r2SCAN + spin-orbit coupling predicts that rhombohedral MnSbS2 (R-3m, #166) has an orbital magnetic moment of manganese with spins along c of 0.003 μ_B and an orbital contribution to the Mn magnetic moment with spins oriented along the a axis of 0.004 μ_B.
r2SCAN with HSE06 band edges gives Al-site vanadium in theta-Al2O3 (site multiplicity 4, Wyckoff letter i, coordinates 0.34, 0, 0.18) (remark: further charges may be stable) a double donor level (2+/+) above E_v of 1.00 eV, a double donor level (2+/+) below E_c of 5.56 eV, a donor level (+/0) above E_v of 2.58 eV, a donor level (+/0) below E_c of 3.99 eV, an acceptor level (0/-) above E_v of 4.83 eV and an acceptor level (0/-) below E_c of 1.73 eV.
r²SCAN gives FeRhIr (I4mm) a magnitude of the Ir quadrupole coupling constant of 78.3 MHz and an Ir NQR frequency ν_NQR (highest line) of 39.7 MHz.
r²SCAN predicts that the Mössbauer hyperfine parameters of 197Au in orthorhombic RhPtAuIn (Pmmm, #47) has a quadrupole splitting (QS) at the Au site of -1.06 mm/s, an electric field gradient (EFG) V_zz at gold nuclei of -10.0 ×10²¹ V/m² and an asymmetry parameter η of the Au EFG tensor of 0.06.
r2SCAN + spin-orbit coupling gives positive charge carriers (holes) in monoclinic Rb6Si2O7 (P21/c, #14) (remark: The holes are so heavy that they may hop rather than move in bands, which the calculation assumes) a (PF/τ)_max (600 K) of 6.2 ×10¹⁰ W/(m K² s) and a (PF/τ)_max (900 K) of 5.2 ×10¹⁰ W/(m K² s).
r2SCAN + spin-orbit coupling predicts that tetragonal CoNiRhPt (I-4m2, #119) has an orbital contribution to the Rh magnetic moment with spins oriented along the a axis of 0.062 μ_B and an orbital contribution to the Pt magnetic moment with spins oriented along the a axis of 0.133 μ_B.
r2SCAN+rVV10 gives the Mössbauer hyperfine parameters of 197Au in orthorhombic AuTeO4 (Cmmm, #65) a quadrupole splitting (QS) at the Au site of -0.90 mm/s, an electric field gradient (EFG) V_zz at gold nuclei of -8.21 ×10²¹ V/m² and an asymmetry parameter η of the Au EFG tensor of 0.47.
r²SCAN gives NdNbO4 (C2/c) a hole polaron effective mass of 6.9 m_0.
r²SCAN predicts that Co2IrPd (P4/mmm) has a magnitude of the Ir quadrupole coupling constant of 48.1 MHz and an Ir NQR frequency ν_NQR (highest line) of 24.0 MHz.
r2SCAN + spin-orbit coupling gives orthorhombic Ni2Pd6Zn (Fmmm, #69) a magneto-crystalline anisotropy energy density K_MCA of 0.098 MJ/m³ and a MAE of 0.038 meV per magnetic atom.
r²SCAN predicts that the Nb3Os/InGaAs2(110) interface has a specific interfacial energy of 0.65 J/m^2.
r²SCAN predicts that tetragonal SrAuAl (P4/nmm, #129) has a magnitude of the Au quadrupole coupling constant of 33.2 MHz and an Au NQR frequency ν_NQR (highest line) of 16.6 MHz.
r2SCAN with HSE06 band edges gives Zr-site Al (AlZr) in triclinic Sr4Zr3TiO12 (P-1, #2) (1b (0 0 0.5), allowed μ_i giving the lowest defect E_form) (remark: further charges may be stable) an E_form (E_F at midgap) of 0.27 eV.
r2SCAN + spin-orbit coupling predicts that orthorhombic Ca2MnO4 (Cmce, #64) has a magneto-crystalline anisotropy energy density K_MCA of 0.086 MJ/m³ and a MAE of 0.043 meV per magnetic atom.
r²SCAN predicts that the Mössbauer hyperfine parameters of 193Ir in tetragonal FeRh4Ir4 (I4/mmm, #139) has a quadrupole splitting (QS) at the Ir site of -0.70 mm/s, an electric field gradient (EFG) V_zz at iridium nuclei of -4.50 ×10²¹ V/m² and an asymmetry parameter η of the Ir EFG tensor of 0.29.
r2SCAN + spin-orbit coupling gives tetragonal ZrCoPt2 (I4/mmm, #139) a magneto-crystalline anisotropy energy density K_MCA of 1.41 MJ/m³, a MAE of 0.55 meV per magnetic atom, an anisotropy field of 11 T, a magnetic hardness parameter √(K/(μ₀M_s²)) of 4.06 and a theoretical maximum energy product of 21 kJ/m³.